Within PBEsol ΔSCF on r²SCAN+rVV10 geometries, a C atom (bonded to 2 F and C) of intact adsorbed hexafluorobutadiene on bare AlN(10-10) (coverage 1.08 per nm²) (remark: its lab check passed, but had no case like this; at best metastable, as a reacted form is lower; less sure, as electrons probably drifted into a level that the hole pulls down) is found to have an E<sub>B</sub>(C 1s) (adsorbate-free surface E<sub>vac</sub> = 0, calibrated to one experimental line) of 294.56 eV.